{"formula": "HfSnTe2", "sg": "P4mm", "xc": "LDA", "N(E) within ~0.4 eV of E_F [states/eV per atom]": 0.664}
{"formula": "Ba4Ca5", "sg": "No. 139", "case": "Y incorporated on the Ba sublattice, 1 in 12", "xc": "HSE", "N(E) within ~0.4 eV of E_F [states/eV per atom]": 1.224}
{"formula": "LaRuRhAs2", "sg": "No. 119", "case": "neutral La vacancy, 25-atom cell", "xc": "r2SCAN+D3(BJ)", "N(E) within ~0.4 eV of E_F [states/eV per atom]": 0.478}
{"formula": "Ti3Pt2PdZn2Al", "sg": "No. 38", "case": "Mn incorporated on the Ti sublattice (site 1 of 2), 16.7% Mn", "xc": "optPBE-vdW", "N(E) within ~0.4 eV of E_F [states/eV per atom]": 0.736, "spin polarisation near the Fermi level [%]": 3.55, "net spin magnetisation per cell [μB]": 2.336, "highest spin moment of any atom [μB]": 3.316}
{"formula": "D019 WIr3", "sg": "P63/mmc", "case": "Ag substituting for Ir, 1 in 18", "xc": "HSE12s", "N(E) within ~0.4 eV of E_F [states/eV per atom]": 0.466}
{"formula": "Ca2Pd3Ag", "sg": "No. 166", "xc": "LDA", "N(E) within ~0.4 eV of E_F [states/eV per atom]": 0.420}
{"formula": "SrAg2Al3", "sg": "No. 191", "case": "Zn incorporated on the Ag sublattice, 1 in 12", "xc": "HSEsol", "remark": "doubtful", "N(E) within ~0.4 eV of E_F [states/eV per atom]": 0.210}
{"formula": "LaRhSi2", "sg": "P21/m", "case": "neutral Rh-on-Si antisite (3-fold site), 32-atom cell", "xc": "HSE", "N(E) within ~0.4 eV of E_F [states/eV per atom]": 0.358}